We ran HSE06 ΔSCF on r2SCAN geometries on a Zn atom (neighbours O at 1.92, 2.00 and 2.12 Å; H at 1.63 Å; nearest metal Ga at 2.93 Å; 1.64 Å from the defect) at an O vacancy holding one H (charge -1; as H on metal; the missing O was bonded to 1 In, 1 Ga and 2 Zn; nearest metals Zn at 1.6 Å, In at 1.6 Å, Zn at 2.1 Å, Zn at 2.4 Å and Ga at 2.9 Å) in amorphous In-Ga-Zn oxide (In:Ga:Zn = 1:1:4) (remark: not checked against measurements; a learned potential made the glass; it may ionize in a larger cell; metals trap two of the electrons, and in HSE06 such forms are almost never as stable as charge +1; without the cell's charged background, about 0.2 eV higher per unit of positive charge) and found that its Zn 2p XPS binding energy shift vs. the mean over Zn atoms in the defect-free film is 0.60 eV. We ran r2SCAN ΔSCF on a Zn atom (neighbours O at 1.91, 2.02, 2.14 and 2.22 Å; H at 1.76 Å; nearest metal Zn at 2.72 Å; 1.76 Å from the defect) at interstitial H (charge -1; as H on metal; nearest metals Zn at 1.8 Å, In at 1.9 Å, Zn at 3.0 Å, Zn at 3.1 Å and In at 3.2 Å) in amorphous InGaZnO_x (In/Ga/Zn molar ratio 4/2/3) (remark: not checked against measurements; a learned potential made the glass; usually not the lowest form at this charge; without the cell's charged background, about 0.2 eV higher per unit of positive charge) and found that its Zn 2p XPS binding energy shift vs. the mean over Zn atoms in the defect-free film is -0.35 eV. When the metal atom (of those within 4 Å) whose 1s level changes most at interstitial H (charge +1) in amorphous Ga-Zn oxide (Ga:Zn = 1:5) is calculated with HSE06 ΔSCF on r2SCAN geometries (remark: not checked against measurements; a learned potential made the glass; without the cell's charged background, about 0.2 eV higher per unit of positive charge; some sites include a lasting rearrangement of the glass), the Zn 2p BE shift vs. the defect-free film's Zn mean (average of 6 Zn sites) is 0.18 eV, the Zn 2p binding energy minus its mean value in the defect-free film (minimum over 6 Zn sites) is -0.18 eV and the Zn 2p binding energy minus its mean over Zn atoms in the defect-free film, highest of 6 sites where the atom in question is Zn is 0.68 eV. We ran r2SCAN ΔSCF on a Zn atom (with a share of the trapped electrons; neighbours O at 1.95, 1.96 and 2.10 Å; nearest metal In at 2.49 Å; 3.08 Å from the defect) at interstitial H (charge -1; as a hydroxyl; nearest metals Ga at 2.3 Å, Zn at 2.5 Å, Zn at 2.6 Å, In at 3.0 Å and Zn at 3.1 Å) in a-InGaZnO4 (cooling rate 3 K/ps) (remark: not checked against measurements; a learned potential made the glass; it may ionize in a larger cell; metals trap two of the electrons, and in HSE06 such forms are almost never as stable as charge +1; without the cell's charged background, about 0.2 eV higher per unit of positive charge) and found that its Zn 2p XPS binding energy shift vs. the mean over Zn atoms in the defect-free film is -0.06 eV. When a Zn–H defect pair (Zn_{Ga}–H_{i}) in wurtzite gallium(III) nitride (space group P6_3mc) (charge 0, atom: Zn with 1 H at 1.81 Å and 3 N at 1.94 Å, part of the defect) is calculated with PBEsol ΔSCF on r2SCAN geometries (remark: such values missed their lab check, which had only other elements), the Zn 2p BE shift referenced to the zinc-on-gallium defect with charge -1 is 1.34 eV. We ran HSE06 ΔSCF on r2SCAN geometries on a Zn atom (neighbours O at 1.93, 1.96, 1.96 and 2.06 Å; nearest metal Zn at 2.63 Å; 2.61 Å from the defect) at interstitial H (charge +1; as a hydroxyl; nearest metals Zn at 2.4 Å, Zn at 2.5 Å, Zn at 2.6 Å, In at 2.7 Å and Zn at 2.8 Å) in amorphous In-Zn-O with In:Zn = 1:3 (remark: not checked against measurements; a learned potential made the glass; includes a lasting rearrangement of the glass; without the cell's charged background, about 0.2 eV higher per unit of positive charge) and found that its Zn 2p XPS binding energy shift vs. the mean over Zn atoms in the defect-free film is -0.35 eV. When a Zn atom (neighbours O at 1.92, 1.97, 1.98 and 2.06 Å; nearest metal Zn at 2.86 Å) in amorphous InGaZnO_x (In/Ga/Zn molar ratio 1/1/2) (defect-free, quenched sample 3) is calculated with HSE06 ΔSCF on r2SCAN geometries (remark: not checked against measurements; a learned potential made the glass), the Zn 2p XPS binding energy shift vs. the mean over Zn atoms in the defect-free film is -0.26 eV. We ran HSE06 ΔSCF on r2SCAN geometries on a Zn atom (neighbours O at 1.97, 1.99 and 2.05 Å; H at 1.63 Å; nearest metal Zn at 2.85 Å; 1.63 Å from the defect) at an O vacancy holding two H (charge 0; as two H on metals; the missing O was bonded to 1 In, 1 Ga and 2 Zn; nearest metals Zn at 2.0 Å, Zn at 2.0 Å, Ga at 2.5 Å, In at 2.8 Å and Zn at 3.1 Å) in amorphous InGaZnO_x (In/Ga/Zn molar ratio 2/1/2) (remark: not checked against measurements; a learned potential made the glass; includes a lasting rearrangement of the glass) and found that its Zn 2p XPS binding energy shift vs. the mean over Zn atoms in the defect-free film is 0.67 eV.